Computed values

* amorphous InGaZnO4 of low density (5.24 g/cm³), O atom (neighbours Ga at 1.86 Å (which has 4 O), Ga at 1.91 Å (4 O), In at 2.30 Å (5 O); 3.17 Å from the defect) at an O vacancy (charge +1; the missing O was bonded to 1 In and 2 Zn; nearest metals Zn at 2.1 Å, Zn at 2.2 Å, In at 2.2 Å, Zn at 3.5 Å and In at 5.0 Å): LAK on r²SCAN geometries (remark: not checked against measurements; a learned potential made the glass; this form is never the stable one in HSE06) isotropic ¹⁷O hyperfine constant a_iso -52.0 MHz, smallest-magnitude ¹⁷O A-tensor principal component -45.5 MHz, principal value of A(¹⁷O) with the second-largest magnitude -45.6 MHz, ¹⁷O hyperfine principal value (largest in magnitude) -64.9 MHz